Relaxed structures from a DFT study of these cases:
- MoCl5 adsorbed on a full inhibitor layer of (dimethylamino)trimethylsilane (bound by SiMe3(NMe2) + H* → SiC3H9* + C2H7N; 2.7 per nm²) on amorphous MoO3 with 4.1 OH per nm² (a model of molybdenum's native oxide)
- the reaction O-H* + MoCl5 → O-MoCl4* + HCl at a full inhibitor layer of (dimethylamino)trimethylsilane (bound by SiMe3(NMe2) + H* → SiC3H9* + C2H7N; 2.7 per nm²) on amorphous MoO3 with 4.1 OH per nm² (a model of molybdenum's native oxide)
- the reaction MoCl5 → MoCl4* + Cl* at a full inhibitor layer of (dimethylamino)trimethylsilane (bound by SiMe3(NMe2) + H* → SiC3H9* + C2H7N; 2.7 per nm²) on amorphous MoO3 with 4.1 OH per nm² (a model of molybdenum's native oxide)
- the reaction O-[C3H9Si]* + MoCl5 → O-MoCl4* + [C3H9Si]Cl at a full inhibitor layer of (dimethylamino)trimethylsilane (bound by SiMe3(NMe2) + H* → SiC3H9* + C2H7N; 2.7 per nm²) on amorphous MoO3 with 4.1 OH per nm² (a model of molybdenum's native oxide)
- MoCl5 adsorbed on a full inhibitor layer of (dimethylamino)trimethylsilane (bound by SiMe3(NMe2) + H* → SiC3H9* + C2H7N; 2.7 per nm²), less one molecule per cell, on amorphous MoO3 with 4.1 OH per nm² (a model of molybdenum's native oxide)
- the reaction O-H* + MoCl5 → O-MoCl4* + HCl at a full inhibitor layer of (dimethylamino)trimethylsilane (bound by SiMe3(NMe2) + H* → SiC3H9* + C2H7N; 2.7 per nm²), less one molecule per cell, on amorphous MoO3 with 4.1 OH per nm² (a model of molybdenum's native oxide)
- the reaction MoCl5 → MoCl4* + Cl* at a full inhibitor layer of (dimethylamino)trimethylsilane (bound by SiMe3(NMe2) + H* → SiC3H9* + C2H7N; 2.7 per nm²), less one molecule per cell, on amorphous MoO3 with 4.1 OH per nm² (a model of molybdenum's native oxide)
- the reaction O-[C3H9Si]* + MoCl5 → O-MoCl4* + [C3H9Si]Cl at a full inhibitor layer of (dimethylamino)trimethylsilane (bound by SiMe3(NMe2) + H* → SiC3H9* + C2H7N; 2.7 per nm²), less one molecule per cell, on amorphous MoO3 with 4.1 OH per nm² (a model of molybdenum's native oxide)

They can include metastable forms and reference structures, such as a clean host or a free molecule. Learned potentials proposed many of the starting structures, and made any amorphous part.

A slab (C12Cl5H38Mo25O75Si4, net moment 1 μB), relaxed in r2SCAN+rVV10 with the first 43 atoms held:
159
Lattice="13 0 0 -6.5 11.2583 0 0 0 30" pbc="T T F"
O -2.151 4.494 6
O -0.95 9.185 7.229
O 8.567 1.091 7.396
Mo -2.117 4.834 7.626
O -1.539 6.527 7.747
O 6.435 5.624 7.984
O 9.152 5.327 8.115
O -0.499 4.087 8.322
O 10.257 3.019 8.43
O 5.813 8.746 8.506
O 2.169 2.164 8.592
O 3.189 4.625 8.637
Mo -1.074 8.255 8.609
O 0.763 7.199 8.722
Mo 8.963 1.84 8.828
O 2.924 8.847 8.979
O 7.749 3.328 9.081
Mo 7.602 5.463 9.164
O -2.623 8.65 9.317
O 4.824 2.537 9.488
Mo 2.947 3.269 9.6
O 0.022 9.267 9.84
O 9.829 0.616 9.915
O -0.38 1.605 9.937
O 7.693 7.056 9.885
Mo 1.635 8.255 9.87
Mo -0.291 3.282 9.985
O -5.095 9.765 10.029
O 7.378 1.193 10.089
Mo 6.277 8.704 10.109
O -2.503 11.09 10.23
Mo 6.331 2.698 10.397
O 1.331 3.843 10.587
O 6.424 4.612 10.554
O -1.199 6.78 10.633
O 5.244 7.024 10.683
O 5.21 9.742 10.908
Mo -3.538 9.984 10.949
O 9.081 5.018 10.977
O -1.529 3.874 11.064
O 2.178 7.141 11.236
O 3.85 4.557 11.278
O 2.118 9.838 11.312
O 3.023 2.071 11.447
Mo 8.992 0.264 11.619
O 9.042 2.466 11.722
Mo 4.917 5.749 11.877
O -2.634 8.649 12.027
O 5.98 2.461 12.055
Mo 9.637 4.052 12.312
Mo -1.497 7.235 12.254
O 7.432 8.194 12.302
O -4.109 10.893 12.343
O 10.312 0.239 12.638
O 7.509 0.512 12.849
O 0.164 7.682 12.815
O 0.792 1.942 13.012
O -2.181 5.789 12.959
Mo 2.715 1.691 13.114
O 6.106 5.069 13.053
O 3.928 6.664 13.083
Mo 1.972 6.971 13.195
O 11.064 3.133 13.517
O 4.523 0.844 13.556
O 8.561 4.419 13.635
O 1.497 5.442 13.699
O 3.166 3.095 13.923
Mo 6.242 1.164 13.992
Mo 7.209 8.362 14.011
Mo -0.578 2.233 14.242
O 5.837 9.448 14.224
O -1.815 8.011 14.644
O 2.151 8.005 14.562
O 6.592 2.826 14.672
O 6.956 6.762 14.752
O 2.115 0.69 14.89
Mo 6.628 4.756 14.907
O -4.391 9.054 14.887
H 2.768 9.367 14.864
O 11.827 0.737 14.958
O 3.268 10.224 15.072
O 6.493 0.154 15.31
O 0.067 3.153 15.498
O 5.131 4.908 15.612
H 0.03 6.496 15.655
Mo 4.864 10.145 15.938
O -2.57 10.365 15.906
Mo -2.565 8.535 16.085
H 4.473 2.315 16.215
H 9.378 1.894 16.306
O 7.742 4.841 16.389
O 6.879 10.531 16.449
Mo -4.42 10.973 16.36
H 1.503 6.03 16.489
O -3.562 6.945 16.489
O 4.875 8.554 16.483
H 1.208 9.532 16.514
C 0.447 6.26 16.636
O 10.459 4.341 16.694
H 2.084 3.856 16.877
H 8.279 0.697 16.998
H -0.049 5.356 16.994
C 8.922 1.546 17.239
H 5.255 1.15 17.308
C 4.777 2.129 17.251
Mo 9.295 5.312 17.385
O -1.321 8.297 17.364
H 5.505 2.892 17.529
C 1.323 9.135 17.522
O 4.483 11.041 17.451
O 2.284 0.963 17.63
H 8.289 2.34 17.63
H 6.742 7.695 17.609
O -3.992 9.41 17.559
H -0.894 2.51 17.729
H 2.37 8.863 17.675
Si 0.217 7.677 17.794
C 2.296 3.779 17.945
H 2.891 4.647 18.241
H 1.063 9.93 18.226
Si 3.248 2.237 18.284
Si 10.274 1 18.395
H 1.347 3.806 18.483
C 7.138 7.581 18.62
C 11.626 2.244 18.674
H 7.579 6.59 18.713
O 8.334 4.278 18.871
O -2.814 5.977 18.9
Si -4.741 9.009 19.019
H 6.342 10.601 18.982
H -1.758 3.159 19.13
H -0.621 1.827 19.346
H 6.288 7.559 19.305
Cl 5.53 4.797 19.61
C 0.191 7.189 19.58
C -5.825 10.383 19.649
H 2.767 10.394 19.644
H 1.225 0.045 19.84
H -3.274 6.062 19.767
H -0.513 6.378 19.768
C 9.819 0.036 19.916
Cl 6.872 1.745 19.885
H 1.191 6.842 19.86
H -2.588 8.099 19.916
C 3.4 1.838 20.085
H -0.058 8.029 20.231
C -3.322 8.846 20.21
H -2.812 9.814 20.232
H 3.838 0.854 20.259
Mo 7.533 3.884 20.444
H 4.241 10.985 20.415
H 9.226 0.601 20.631
H 2.422 1.876 20.572
H 4.042 2.575 20.571
H 6.758 10.042 20.603
H -3.663 8.628 21.223
Cl 8.229 6.023 21.271
Cl 9.496 3.071 21.379
Cl 6.442 3.674 22.487

A slab (C12Cl5H38Mo25O75Si4, net moment 1 μB), relaxed in r2SCAN+rVV10 with the first 43 atoms held:
159
Lattice="13 0 0 -6.5 11.2583 0 0 0 30" pbc="T T F"
O -2.151 4.494 6
O -0.95 9.185 7.229
O 8.567 1.091 7.396
Mo -2.117 4.834 7.626
O -1.539 6.527 7.747
O 6.435 5.624 7.984
O 9.152 5.327 8.115
O -0.499 4.087 8.322
O 10.257 3.019 8.43
O 5.813 8.746 8.506
O 2.169 2.164 8.592
O 3.189 4.625 8.637
Mo -1.074 8.255 8.609
O 0.763 7.199 8.722
Mo 8.963 1.84 8.828
O 2.924 8.847 8.979
O 7.749 3.328 9.081
Mo 7.602 5.463 9.164
O -2.623 8.65 9.317
O 4.824 2.537 9.488
Mo 2.947 3.269 9.6
O 0.022 9.267 9.84
O 9.829 0.616 9.915
O -0.38 1.605 9.937
O 7.693 7.056 9.885
Mo 1.635 8.255 9.87
Mo -0.291 3.282 9.985
O -5.095 9.765 10.029
O 7.378 1.193 10.089
Mo 6.277 8.704 10.109
O -2.503 11.09 10.23
Mo 6.331 2.698 10.397
O 1.331 3.843 10.587
O 6.424 4.612 10.554
O -1.199 6.78 10.633
O 5.244 7.024 10.683
O 5.21 9.742 10.908
Mo -3.538 9.984 10.949
O 9.081 5.018 10.977
O -1.529 3.874 11.064
O 2.178 7.141 11.236
O 3.85 4.557 11.278
O 2.118 9.838 11.312
O 3.021 2.075 11.475
Mo 9.001 0.257 11.628
O 9.048 2.455 11.705
Mo 4.916 5.753 11.889
O -2.703 8.595 11.985
O 5.977 2.451 12.052
Mo 9.666 4.036 12.279
Mo -1.498 7.238 12.258
O 7.232 8.274 12.359
O -4.09 10.889 12.357
O 10.296 0.213 12.68
O 7.507 0.5 12.849
O 0.169 7.748 12.754
O 0.789 1.902 13.042
O -2.131 5.76 12.957
Mo 2.719 1.671 13.135
O 6.086 5.068 13.093
O 3.936 6.7 13.069
Mo 2.01 7.208 13.195
O 11.105 3.06 13.441
O 4.524 0.844 13.595
O 8.607 4.42 13.608
Mo 6.256 1.165 14
O 3.134 3.08 13.958
O 1.562 5.841 14.071
Mo 7.109 8.402 14.086
O 2.297 8.542 14.232
Mo -0.542 2.277 14.278
O -1.794 8.081 14.473
O 5.741 9.428 14.495
O 6.601 2.837 14.638
O 6.954 6.759 14.783
O -4.434 9.096 14.841
Mo 6.742 4.766 14.932
H 2.892 9.77 14.928
O 2.106 0.685 14.961
O 11.982 0.834 15.146
O 6.524 0.205 15.351
O 0.14 3.374 15.396
O 3.37 10.522 15.393
H -0.638 4.816 15.835
O 5.335 4.854 15.827
O -2.569 10.3 15.927
Mo -2.51 8.369 16.004
O 10.254 3.265 16.131
O 8.024 4.74 16.172
O -1.261 5.5 16.175
O -3.483 6.875 16.218
H 1.847 8.024 16.314
Mo 4.947 10.32 16.28
Mo -4.302 10.894 16.37
H 1.211 6.382 16.47
Mo 10.02 4.88 16.625
O -6.056 10.51 16.608
H 5.15 2.269 16.712
H 2.553 3.786 16.709
O 4.798 8.749 16.861
C 1.532 7.264 17.026
O -1.186 8.187 17.214
H 8.773 1.831 17.471
O -3.968 9.166 17.484
H 2.409 6.981 17.613
H 6.478 7.3 17.58
O 2.512 0.838 17.685
O 11.061 0.032 17.767
C 5.103 2.018 17.773
C 2.552 3.712 17.8
H 5.521 1.018 17.903
H -0.828 2.801 17.864
H 0.796 10.258 18.018
H 1.522 3.811 18.149
H 7.727 6.181 18.15
Si 0.203 7.883 18.139
H 3.132 4.559 18.183
H 5.742 2.732 18.301
O 9.981 4.856 18.318
Si 3.356 2.147 18.375
C 7.164 7.079 18.399
C 8.935 1.744 18.546
Si -4.716 8.498 18.825
C 0.617 9.557 18.838
Si 10.657 1.171 18.945
C -0.96 2.408 18.873
H 8.212 1.033 18.951
H 8.748 2.721 18.997
H -0.824 5.816 19.012
H 6.443 10.153 19.141
H -0.032 1.906 19.164
H 6.565 6.846 19.286
C -0.186 6.6 19.426
H 1.523 9.506 19.449
H -2.841 7.051 19.507
H -0.186 9.952 19.464
H -1.131 3.246 19.552
H 0.756 6.13 19.721
Cl 4.019 7.889 19.695
C -5.677 9.837 19.702
C -3.36 7.902 19.948
H -5.061 10.719 19.892
C 3.221 1.887 20.21
H -2.633 8.689 20.159
H -0.66 6.999 20.322
H 3.637 0.921 20.505
C 10.641 0.308 20.595
H 2.185 1.933 20.552
H 3.427 10.74 20.607
H 3.779 2.667 20.735
H 6.986 9.452 20.67
H -3.784 7.568 20.899
H 5.121 11.184 20.882
Cl 5.42 5.396 21.258
H 10.32 1.02 21.363
Mo 3.717 6.913 21.649
Cl 2.325 5.178 21.94
Cl 1.983 8.337 22.201
Cl 4.87 7.695 23.401

A slab (C12Cl5H38Mo25O75Si4, net moment 1 μB), relaxed in r2SCAN+rVV10 with the first 43 atoms held:
159
Lattice="13 0 0 -6.5 11.2583 0 0 0 30" pbc="T T F"
O -2.151 4.494 6
O -0.95 9.185 7.229
O 8.567 1.091 7.396
Mo -2.117 4.834 7.626
O -1.539 6.527 7.747
O 6.435 5.624 7.984
O 9.152 5.327 8.115
O -0.499 4.087 8.322
O 10.257 3.019 8.43
O 5.813 8.746 8.506
O 2.169 2.164 8.592
O 3.189 4.625 8.637
Mo -1.074 8.255 8.609
O 0.763 7.199 8.722
Mo 8.963 1.84 8.828
O 2.924 8.847 8.979
O 7.749 3.328 9.081
Mo 7.602 5.463 9.164
O -2.623 8.65 9.317
O 4.824 2.537 9.488
Mo 2.947 3.269 9.6
O 0.022 9.267 9.84
O 9.829 0.616 9.915
O -0.38 1.605 9.937
O 7.693 7.056 9.885
Mo 1.635 8.255 9.87
Mo -0.291 3.282 9.985
O -5.095 9.765 10.029
O 7.378 1.193 10.089
Mo 6.277 8.704 10.109
O -2.503 11.09 10.23
Mo 6.331 2.698 10.397
O 1.331 3.843 10.587
O 6.424 4.612 10.554
O -1.199 6.78 10.633
O 5.244 7.024 10.683
O 5.21 9.742 10.908
Mo -3.538 9.984 10.949
O 9.081 5.018 10.977
O -1.529 3.874 11.064
O 2.178 7.141 11.236
O 3.85 4.557 11.278
O 2.118 9.838 11.312
O 3.022 2.069 11.446
Mo 8.992 0.264 11.618
O 9.039 2.463 11.72
Mo 4.915 5.751 11.878
O -2.633 8.65 12.029
O 5.981 2.462 12.056
Mo 9.635 4.05 12.311
Mo -1.499 7.233 12.254
O 7.432 8.204 12.291
O -4.108 10.894 12.343
O 10.31 0.24 12.639
O 7.504 0.508 12.849
O 0.161 7.681 12.819
O 0.793 1.949 13.013
O 6.107 5.07 13.05
O -2.184 5.788 12.957
Mo 2.708 1.689 13.113
O 3.929 6.667 13.081
Mo 1.969 6.974 13.197
O 11.059 3.135 13.516
O 4.53 0.834 13.551
O 8.558 4.417 13.629
O 1.501 5.443 13.704
O 3.178 3.086 13.924
Mo 6.24 1.164 13.988
Mo 7.21 8.366 14.003
Mo -0.581 2.241 14.244
O 5.842 9.457 14.219
O 2.152 8.008 14.562
O 6.582 2.841 14.666
O 6.945 6.765 14.731
O -1.824 7.992 14.66
O 2.125 0.686 14.886
Mo 6.631 4.751 14.908
O -4.391 9.043 14.884
H 2.774 9.375 14.87
O 11.83 0.749 14.963
O 3.275 10.229 15.078
O 6.498 0.172 15.317
O 0.064 3.168 15.495
O 5.129 4.922 15.604
H 0.041 6.513 15.666
Mo 4.875 10.139 15.941
O -2.571 10.35 15.91
Mo -2.572 8.515 16.103
H 4.462 2.345 16.214
H 9.377 1.852 16.343
O 7.734 4.851 16.349
O 6.887 10.533 16.444
Mo -4.41 10.972 16.361
H 1.508 6.036 16.504
O -3.575 6.938 16.515
O 4.88 8.546 16.478
C 0.453 6.269 16.647
H 1.203 9.57 16.566
O 10.436 4.309 16.749
H 2.072 3.866 16.883
H -0.049 5.366 16.997
H 8.278 0.685 17.084
C 4.772 2.156 17.248
H 5.259 1.181 17.302
C 8.938 1.529 17.292
Mo 9.295 5.305 17.442
O -1.321 8.292 17.377
H 5.492 2.923 17.532
O 4.498 11.031 17.452
O 2.291 0.966 17.625
C 1.338 9.133 17.556
O -3.998 9.41 17.565
H 8.327 2.338 17.686
H -0.85 2.456 17.69
H 6.699 7.717 17.667
H 2.383 8.829 17.662
Si 0.221 7.68 17.814
C 2.285 3.785 17.95
H 2.881 4.652 18.249
Si 3.244 2.247 18.285
H 1.128 9.905 18.3
Si 10.313 0.988 18.425
H 1.337 3.809 18.49
C 11.686 2.22 18.651
H 7.579 6.599 18.723
C 7.135 7.591 18.66
O 8.325 4.315 18.841
O -2.774 6 18.908
Si -4.739 9.021 19.034
H 6.33 10.594 18.993
H -1.672 3.15 19.095
H -0.553 1.804 19.316
H 6.314 7.557 19.38
C 0.196 7.188 19.598
Cl 5.524 4.824 19.675
H 3.187 10.233 19.675
C -5.828 10.395 19.655
H 1.215 0.065 19.826
H -3.225 6.073 19.786
H -0.481 6.354 19.784
Cl 6.823 1.764 19.882
H 1.206 6.876 19.884
H -2.58 8.124 19.927
C 9.877 0.015 19.95
C 3.388 1.848 20.086
H -0.084 8.02 20.246
C -3.314 8.872 20.218
H -2.807 9.842 20.231
H 3.836 0.87 20.265
H 9.001 0.4 20.468
Mo 7.542 3.886 20.461
H 2.407 1.878 20.566
H 4.02 2.594 20.573
H 6.767 10.065 20.617
H 10.714 0.032 20.651
H -3.651 8.661 21.234
Cl 9.544 3.011 21.261
Cl 8.322 6.013 21.273
Cl 6.548 3.678 22.534

A slab (C12H38Mo24O75Si4), relaxed in r2SCAN+rVV10 with the first 43 atoms held:
153
Lattice="13 0 0 -6.5 11.2583 0 0 0 27.5" pbc="T T F"
O -2.151 4.494 6
O -0.95 9.185 7.229
O 8.567 1.091 7.396
Mo -2.117 4.834 7.626
O -1.539 6.527 7.747
O 6.435 5.624 7.984
O 9.152 5.327 8.115
O -0.499 4.087 8.322
O 10.257 3.019 8.43
O 5.813 8.746 8.506
O 2.169 2.164 8.592
O 3.189 4.625 8.637
Mo -1.074 8.255 8.609
O 0.763 7.199 8.722
Mo 8.963 1.84 8.828
O 2.924 8.847 8.979
O 7.749 3.328 9.081
Mo 7.602 5.463 9.164
O -2.623 8.65 9.317
O 4.824 2.537 9.488
Mo 2.947 3.269 9.6
O 0.022 9.267 9.84
O 9.829 0.616 9.915
O -0.38 1.605 9.937
O 7.693 7.056 9.885
Mo 1.635 8.255 9.87
Mo -0.291 3.282 9.985
O -5.095 9.765 10.029
O 7.378 1.193 10.089
Mo 6.277 8.704 10.109
O -2.503 11.09 10.23
Mo 6.331 2.698 10.397
O 1.331 3.843 10.587
O 6.424 4.612 10.554
O -1.199 6.78 10.633
O 5.244 7.024 10.683
O 5.21 9.742 10.907
Mo -3.538 9.984 10.949
O 9.081 5.018 10.977
O -1.529 3.874 11.064
O 2.178 7.141 11.236
O 3.85 4.557 11.278
O 2.118 9.838 11.312
O 3.017 2.078 11.477
Mo 8.997 0.259 11.621
O 9.044 2.456 11.703
Mo 4.919 5.75 11.887
O -2.697 8.603 11.988
O 5.972 2.449 12.051
Mo 9.665 4.035 12.279
Mo -1.497 7.241 12.258
O 7.226 8.254 12.342
O -4.098 10.891 12.354
O 10.295 0.223 12.669
O 7.497 0.496 12.832
O 0.171 7.735 12.767
O 0.782 1.908 13.035
O -2.139 5.768 12.951
Mo 2.706 1.663 13.135
O 6.081 5.052 13.09
O 3.933 6.687 13.073
Mo 1.99 7.109 13.2
O 11.104 3.078 13.45
O 4.517 0.825 13.581
O 8.61 4.417 13.613
O 1.513 5.653 13.897
Mo 6.245 1.149 13.984
O 3.142 3.057 13.972
Mo 7.096 8.373 14.07
Mo -0.558 2.252 14.273
O 2.217 8.297 14.42
O -1.803 8.08 14.491
O 5.701 9.363 14.478
O 6.603 2.82 14.633
O 6.97 6.73 14.77
O -4.464 9.098 14.821
Mo 6.737 4.741 14.928
O 2.087 0.672 14.957
H 2.83 9.615 14.957
O 11.931 0.782 15.069
O 6.52 0.173 15.321
O 3.315 10.424 15.308
O 0.117 3.298 15.441
H -0.682 4.807 15.735
O 5.325 4.843 15.814
O -2.602 10.278 15.94
O -1.332 5.498 15.995
H 1.091 6.817 15.985
Mo -2.522 8.354 16.022
O 10.246 3.232 16.166
O 8.012 4.716 16.182
O -3.513 6.875 16.217
Mo 4.884 10.285 16.226
Mo -4.355 10.857 16.353
H 4.896 2.281 16.528
Mo 10.002 4.864 16.596
O 6.89 10.485 16.567
O 4.736 8.745 16.876
H 2.35 3.723 17.017
C 1.281 6.73 17.05
H 1.182 10.075 17.061
H 2.352 6.88 17.211
O -1.204 8.176 17.247
H 1.021 5.715 17.349
H 8.67 1.791 17.42
H 6.541 7.232 17.392
O -4.023 9.136 17.471
H 5.494 0.973 17.559
C 5.032 1.961 17.565
O 10.983 0.065 17.662
O 2.447 0.772 17.701
H -0.842 2.793 17.885
H 5.725 2.668 18.029
Si 0.297 7.959 18.01
C 2.509 3.587 18.09
C 1.069 9.646 18.059
O 10.053 4.904 18.289
H 7.593 6.119 18.273
C 7.055 7.065 18.338
Si 3.387 1.994 18.409
H 3.118 4.425 18.439
C 8.87 1.787 18.492
H 2.061 9.584 18.515
H 1.538 3.634 18.587
H 0.463 10.335 18.653
Si -4.807 8.465 18.793
Si 10.581 1.163 18.875
C -1.015 2.378 18.879
H 8.748 2.807 18.863
H 8.13 1.149 18.978
H 6.284 6.966 19.108
H 6.351 10.117 19.088
H -0.108 1.85 19.189
H -2.872 7.086 19.478
H -1.196 3.202 19.572
H -0.595 6.381 19.687
C -0.016 7.306 19.722
C 7.232 9.814 19.655
H -5.155 10.7 19.834
C -3.473 7.869 19.941
C 3.484 1.542 20.21
H 0.953 7.074 20.175
H -2.815 8.689 20.237
H 3.907 0.544 20.342
H -0.534 8.01 20.373
H 3.374 10.623 20.43
C 10.533 0.234 20.49
H 6.893 9.439 20.625
H 2.5 1.559 20.683
H 4.123 2.249 20.745
H -3.918 7.449 20.848
H 5.019 11.157 20.811
H 10.131 0.894 21.265

A slab (C12Cl4H37Mo25O75Si4), relaxed in r2SCAN+rVV10 with the first 43 atoms held:
157
Lattice="13 0 0 -6.5 11.2583 0 0 0 30" pbc="T T F"
O -2.151 4.494 6
O -0.95 9.185 7.229
O 8.567 1.091 7.396
Mo -2.117 4.834 7.626
O -1.539 6.527 7.747
O 6.435 5.624 7.984
O 9.152 5.327 8.115
O -0.499 4.087 8.322
O 10.257 3.019 8.43
O 5.813 8.746 8.506
O 2.169 2.164 8.592
O 3.189 4.625 8.637
Mo -1.074 8.255 8.609
O 0.763 7.199 8.722
Mo 8.963 1.84 8.828
O 2.924 8.847 8.979
O 7.749 3.328 9.081
Mo 7.602 5.463 9.164
O -2.623 8.65 9.317
O 4.824 2.537 9.488
Mo 2.947 3.269 9.6
O 0.022 9.267 9.84
O 9.829 0.616 9.915
O -0.38 1.605 9.937
O 7.693 7.056 9.885
Mo 1.635 8.255 9.87
Mo -0.291 3.282 9.985
O -5.095 9.765 10.029
O 7.378 1.193 10.089
Mo 6.277 8.704 10.109
O -2.503 11.09 10.23
Mo 6.331 2.698 10.397
O 1.331 3.843 10.587
O 6.424 4.612 10.554
O -1.199 6.78 10.633
O 5.244 7.024 10.683
O 5.21 9.742 10.908
Mo -3.538 9.984 10.949
O 9.081 5.018 10.977
O -1.529 3.874 11.064
O 2.178 7.141 11.236
O 3.85 4.557 11.278
O 2.118 9.838 11.312
O 3.033 2.073 11.451
Mo 8.995 0.262 11.622
O 9.048 2.459 11.712
Mo 4.914 5.752 11.874
O -2.662 8.634 12.012
O 5.973 2.447 12.051
Mo 9.648 4.041 12.304
Mo -1.495 7.243 12.252
O -4.111 10.888 12.346
O 7.324 8.224 12.381
O 10.309 0.23 12.648
O 7.51 0.504 12.85
O 0.17 7.694 12.803
O 0.792 1.915 12.971
O -2.179 5.807 12.973
Mo 2.71 1.665 13.107
O 6.101 5.076 13.062
O 3.933 6.676 13.08
Mo 1.98 7.006 13.198
O 11.103 3.122 13.479
O 4.506 0.795 13.555
O 8.575 4.394 13.628
O 1.514 5.483 13.727
O 3.162 3.051 13.948
Mo 6.225 1.127 13.989
Mo 7.169 8.352 14.103
Mo -0.549 2.226 14.226
O 5.764 9.353 14.43
O 2.165 8.066 14.547
O -1.772 8.168 14.576
O 6.509 2.796 14.658
O 7.021 6.711 14.819
O 2.041 0.68 14.904
Mo 6.59 4.728 14.9
O -4.422 9.116 14.907
H 2.757 9.421 14.909
O 11.85 0.738 14.968
O 3.23 10.283 15.161
O 6.494 0.138 15.323
O 0.162 3.147 15.443
O 5.132 4.893 15.677
H 0.175 6.536 15.67
O -2.569 10.464 15.922
O -2.304 4.369 16.027
Mo -2.471 8.655 16.055
Mo 4.792 10.275 16.087
O 7.806 4.608 16.34
O -3.422 7.034 16.412
Mo -4.466 10.986 16.384
H 1.643 6.113 16.537
O 6.829 10.591 16.561
H 4.936 2.223 16.7
C 0.574 6.299 16.658
H 8.976 2.2 16.835
Mo 9.494 5.236 16.838
O 4.779 8.743 16.776
H 1.468 9.594 16.899
H 0.106 5.366 16.977
H 2.514 3.931 17.141
H 6.845 7.359 17.325
O -1.19 8.409 17.297
O 10.867 0.052 17.501
O -3.994 9.376 17.512
O 2.324 0.969 17.643
C 4.986 1.901 17.743
H -1.026 2.907 17.716
H 5.352 0.872 17.766
H 8.064 1.055 17.813
C 8.805 1.858 17.86
Si 0.254 7.671 17.855
C 1.459 9.078 17.861
H 2.471 8.726 18.076
H 5.714 2.539 18.25
C 2.573 3.737 18.214
H 8.376 2.677 18.44
C 7.134 7.311 18.375
Si 3.313 2.07 18.515
O 9.777 5.029 18.496
Si 10.381 1.236 18.617
H 1.568 3.821 18.633
H 7.606 6.347 18.569
H 1.176 9.802 18.629
C -1.214 2.444 18.687
H 3.205 4.507 18.666
Si -4.766 8.723 18.879
H -0.305 1.924 19.004
H 6.213 7.327 18.963
H 6.304 10.264 19.084
H -1.435 3.232 19.41
O 6.761 4.345 19.5
H -0.807 6.233 19.57
C -0.044 7.015 19.562
H -2.85 7.34 19.584
C 7.19 10.039 19.68
H 0.89 6.563 19.912
H -5.272 10.967 19.868
C -3.362 8.217 19.981
H -2.635 9.026 20.082
H 2.92 10.794 20.132
C 10.117 0.37 20.233
H 3.497 0.429 20.346
C 3.216 1.481 20.266
H -0.329 7.786 20.278
H 6.85 9.648 20.644
H 4.556 11.246 20.638
H 2.212 1.606 20.678
H 3.903 2.054 20.89
H 9.694 1.071 20.957
H -3.728 7.955 20.975
Mo 6.925 4.147 21.138
Cl 6.748 1.836 21.333
Cl 9.174 3.877 21.568
Cl 7.176 6.321 21.904
Cl 4.797 4.261 22.031
